DFT results

- adsorbed cyclo-CCCHCHCHCH on the (111) surface of iridium: rev-vdW-DF2 shortest bond from adsorbate C to surface Ir 2.04 Å, longest C-C bond length within the adsorbate 1.43 Å
- adsorbed CHCHCHC on Al/Ir-terminated IrAl(110): rev-vdW-DF2 shortest bond from adsorbate C to surface Ir 1.97 Å, shortest bond from adsorbate C to surface Al 2.13 Å, longest C-C bond length within the adsorbate 1.42 Å, longest C-H bond length within the adsorbate 1.10 Å